First-principles data

With DFT-r2SCAN, we obtain for hexagonal ZrTiSbP (P-6m2) a CIE 1976 lightness of 74, an a* coordinate in CIELAB color space of 2, a b* of -1 and a metric chroma C*ab of 2.
Calculations on cubic Cu3AlTe4 (copper aluminum telluride) (P-43m) with DFT-r2SCAN yield a CIE 1976 lightness of 40, an a* coordinate in CIELAB color space of -7, a b* of -19 and a metric chroma C*ab of 21.
With DFT-r2SCAN, we obtain for tetragonal intermetallic Mg4Pd5Ga (P4/mmm) a CIE 1976 lightness of 83, an a* coordinate in CIELAB color space of 1, a b* of 15 and a metric chroma C*ab of 15.
Calculations on Th2AlH4 (I4/mcm) with DFT-r2SCAN yield a CIE 1976 lightness of 81, an a* coordinate in CIELAB color space of -2, a b* of 6 and a metric chroma C*ab of 6.